DFT results

## triclinic C8H4FN3O3 (space group P-1, no. 2)
r2SCAN+rVV10 results
average Bader volume per C atom: 8.3 Å^3
average Bader volume per H atom: 4.7 Å^3
average Bader volume per O atom: 16.5 Å^3
average Bader volume per N atom: 12.1 Å^3
average Bader volume per F atom: 15.2 Å^3

## cubic Ta6RhSn (space group Pm-3, no. 200)
r2SCAN results
average Bader volume per Ta atom: 16.7 Å^3
average Bader volume per Rh atom: 20.9 Å^3
average Bader volume per Sn atom: 20.9 Å^3

## Ag6Ga8Sn (space group R-3)
r2SCAN results
average Bader volume per Ag atom: 19.1 Å^3
average Bader volume per Ga atom: 17.1 Å^3
average Bader volume per Sn atom: 23.8 Å^3

## CaAl2 (space group Imma)
r2SCAN results
average Bader volume per Ca atom: 14.9 Å^3
average Bader volume per Al atom: 26.5 Å^3

## orthorhombic Ba2Au5Al5 (space group Amm2, no. 38)
r2SCAN results
average Bader volume per Ba atom: 26.4 Å^3
average Bader volume per Au atom: 31.2 Å^3
average Bader volume per Al atom: 9.7 Å^3

## triclinic V3(P2O7)2 (space group P-1, no. 2)
r2SCAN+U+rVV10 results
average Bader volume per V atom: 9.2 Å^3
average Bader volume per P atom: 2.8 Å^3
average Bader volume per O atom: 14.0 Å^3

## hexagonal Mg3IrAl3Si2 (space group P-62m, no. 189)
r2SCAN results
average Bader volume per Mg atom: 6.0 Å^3
average Bader volume per Ir atom: 39.7 Å^3
average Bader volume per Al atom: 8.4 Å^3
average Bader volume per Si atom: 35.0 Å^3

## cubic Sc4C3 (space group I-43d, no. 220)
r2SCAN results
average Bader volume per Sc atom: 10.0 Å^3
average Bader volume per C atom: 17.8 Å^3

## trigonal ordered In0.5Ga0.5F3 (space group P-31c, no. 163)
r2SCAN results
average Bader volume per In atom: 11.1 Å^3
average Bader volume per Ga atom: 6.4 Å^3
average Bader volume per F atom: 13.8 Å^3

## cubic HfRuIrAl (space group F-43m, no. 216)
r2SCAN results
average Bader volume per Hf atom: 11.4 Å^3
average Bader volume per Ru atom: 19.6 Å^3
average Bader volume per Ir atom: 24.0 Å^3
average Bader volume per Al atom: 5.9 Å^3

## Pd3In2S2 (space group R-3m)
r2SCAN results
average Bader volume per Pd atom: 17.5 Å^3
average Bader volume per In atom: 19.3 Å^3
average Bader volume per S atom: 20.8 Å^3

## tetragonal Ti3Pd2Zn (space group P4mm, no. 99)
r2SCAN results
average Bader volume per Ti atom: 12.2 Å^3
average Bader volume per Pd atom: 20.3 Å^3
average Bader volume per Zn atom: 15.1 Å^3

## hexagonal La5Sn3S (space group P6_3/mcm, no. 193)
r2SCAN results
average Bader volume per La atom: 25.5 Å^3
average Bader volume per Sn atom: 43.6 Å^3
average Bader volume per S atom: 25.7 Å^3

## triclinic C6H10Cu4I4N8S2 (space group P-1, no. 2)
r2SCAN+rVV10 results
average Bader volume per Cu atom: 14.3 Å^3
average Bader volume per C atom: 8.4 Å^3
average Bader volume per N atom: 11.5 Å^3
average Bader volume per H atom: 5.9 Å^3
average Bader volume per S atom: 24.7 Å^3
average Bader volume per I atom: 44.2 Å^3

## triclinic Ti2O(PO4)2 (space group P-1, no. 2)
r2SCAN results
average Bader volume per Ti atom: 7.8 Å^3
average Bader volume per P atom: 2.8 Å^3
average Bader volume per O atom: 16.9 Å^3

## monoclinic C5H7NO5S (space group P2_1/c, no. 14)
r2SCAN+rVV10 results
average Bader volume per C atom: 9.4 Å^3
average Bader volume per H atom: 3.8 Å^3
average Bader volume per O atom: 16.7 Å^3
average Bader volume per N atom: 12.7 Å^3
average Bader volume per S atom: 3.6 Å^3

## SbP3O9 (space group C2221)
r2SCAN results
average Bader volume per Sb atom: 16.3 Å^3
average Bader volume per P atom: 2.9 Å^3
average Bader volume per O atom: 16.1 Å^3

## ScRh4CuGa2 (space group P4/mmm)
r2SCAN results
average Bader volume per Sc atom: 9.1 Å^3
average Bader volume per Rh atom: 16.9 Å^3
average Bader volume per Cu atom: 10.7 Å^3
average Bader volume per Ga atom: 11.8 Å^3

## orthorhombic K2LiInP2 (space group Cmce, no. 64)
r2SCAN results
average Bader volume per K atom: 22.8 Å^3
average Bader volume per Li atom: 3.9 Å^3
average Bader volume per In atom: 20.8 Å^3
average Bader volume per P atom: 39.6 Å^3

## tetragonal Cr3RuRh2 (space group P4/mmm, no. 123)
r2SCAN results
average Bader volume per Cr atom: 10.4 Å^3
average Bader volume per Ru atom: 16.6 Å^3
average Bader volume per Rh atom: 16.7 Å^3

## monoclinic Cs2CeAcS4 (space group P2/m, no. 10)
r2SCAN+rVV10 results
average Bader volume per Cs atom: 38.3 Å^3
average Bader volume per Ce atom: 21.2 Å^3
average Bader volume per Ac atom: 25.1 Å^3
average Bader volume per S atom: 35.4 Å^3

## Nb2V3Fe (space group P63/mmc)
r2SCAN results
average Bader volume per Nb atom: 16.4 Å^3
average Bader volume per V atom: 12.9 Å^3
average Bader volume per Fe atom: 16.2 Å^3

## monoclinic Ag5SeO6 (space group C2/m, no. 12)
r2SCAN results
average Bader volume per Ag atom: 17.0 Å^3
average Bader volume per Se atom: 6.7 Å^3
average Bader volume per O atom: 10.7 Å^3

## tetragonal LaAgSb2 (space group P4/nmm, no. 129)
r2SCAN+rVV10 results
average Bader volume per La atom: 22.9 Å^3
average Bader volume per Ag atom: 20.3 Å^3
average Bader volume per Sb atom: 31.2 Å^3